[rev-vdW-DF2] the reaction SiH2I* → SiHI* + H* on Si-terminated C54-TiSi2(111) (remark: this method missed its lab check): ETS − EIS, with the adsorbed reactant as initial state = 0.31 eV